Simulation summary

| Crystal | Case | Functional | Remark | Result |
|---|---|---|---|---|
| SiH3 adsorbed on bare cubic TaN(100), distorted | coverage 0.65 per nm², intact | RPBE | the same calculation in r2SCAN+rVV10 missed its lab check; the thin slab distorts; the surface is metastable, as it has a lower form; at best metastable, as a reacted form is lower in r2SCAN+rVV10 | adsorption energy (negative if bound) -2.28 eV |
| bare Ge(001)-2×1 surface | reaction SiH3CH3(g) → SiH2CH3* + H* (dissociative adsorption) at neighbouring atoms of two dimers in one row (bare Ge and bare Ge), 2.56 nm² simulation cell | transition-state theory on HSE06-D3(BJ)//r2SCAN+rVV10 | r2SCAN+rVV10 missed its lab check on barriers | log10 of the rate of crossing the barrier in s⁻¹ (from the gas at 1 Torr, per free site, 300 °C) 0.6; log10 of the rate of crossing the barrier in s⁻¹ (from the gas at 1 Torr, per free site, 400 °C) 0.8; log10 of the rate of crossing the barrier in s⁻¹ (from the gas at 1 Torr, per free site, 500 °C) 1.0; log10 of the rate constant of crossing the barrier in s⁻¹ (from the adsorbed state, 300 °C) 6.2; log10 of the rate constant of crossing the barrier in s⁻¹ (from the adsorbed state, 400 °C) 7.1; log10 of the rate constant of crossing the barrier in s⁻¹ (from the adsorbed state, 500 °C) 7.8 |
| wurtzite AlN | P substitutional on Al (P_{Al}), charge -2, atom: N with 1 P at 1.85 Å and 3 Al at 1.85 to 1.90 Å, 1.8 Å from the defect | PBEsol ΔSCF on r2SCAN geometries | such values missed their lab check | core-level N 1s binding-energy shift (relative to the perfect crystal) -0.70 eV |
| amorphous Al2O3 surface with an OH density of 7.2 nm⁻² | reaction AlMe3 → AlMe2* + Me* (AlMe3 = trimethylaluminium) at a full inhibitor layer of bis(dimethylamino)dimethylsilane (bound by SiMe2(NMe2)2 + H* → SiC4H12N* + C2H7N; 1.8 per nm²), 1.11 nm² periodic slab model | rev-vdW-DF2//r2SCAN+rVV10 | not checked against measurements; from a constrained structure, not a true saddle; one patch of a glass that a learned potential made; the slab has a lower form; the true top may be higher | transition-state energy (relative to the separated reactants) -0.12 eV; activation barrier (from the adsorbed state) 1.36 eV; shift of the transition-state energy by the inhibitor (inhibited less uninhibited surface, each at its best site) 0.92 eV |
| reactant complex of the gas-phase reaction Hf(N(CH3)2)4 + SiH(NH2)3 → HfH(N(CH3)2)3 + Si(NH2)3(N(CH3)2) | singlet; second reactant: a molecular model of a hydride on nitride; surface modeled: silicon nitride | r2SCAN-D4//ωB97X-D3(BJ) | not checked against measurements | enthalpy at 298 K relative to the separated reactants -81.4 kJ/mol |
| Mo(CH2CHCHCH2)3 (g) + 3 CH3OH (g) = Mo (s) + 6 C2H4 (g) + 3 HCHO (g) | - | RPBE//rev-vdW-DF2 | this method missed its lab check, putting depositions too far uphill | electronic reaction energy 1.91 eV; reaction free energy with each gas at 1 bar (200 °C) -2.67 eV; reaction free energy with each gas at 1 bar (300 °C) -3.51 eV; reaction free energy with each gas at 1 bar (400 °C) -4.34 eV |
| rock-salt ZrN(001) / bcc W(110) junction | sequence from the lowest layer up, 4:6 near-coincidence of surface cells, strains within 1.8%, 11° rotation between one crystal's close-packed rows and the next's | PBEsol | the same calculation in r2SCAN missed its lab check; an idealized interface | work of adhesion (between the lower ZrN and the upper W) 2.61 J/m² |
| bare Ru(0001) surface | reaction Ru(EtCp)2 → C14H17Ru* + H* (by C-H scission; Ru(EtCp)2 = bis(ethylcyclopentadienyl)ruthenium) at a full inhibitor layer of butylamine (bound by BuNH2 → C4H10N* + ½ H2; 2.5 per nm²), 1.57 nm² periodic slab model | r2SCAN+rVV10 | an unconfirmed saddle | reacting C-H distance at the transition state 1.48 Å; reacting H-Ru distance at the transition state 1.75 Å; reacting C-Ru distance at the transition state 2.24 Å |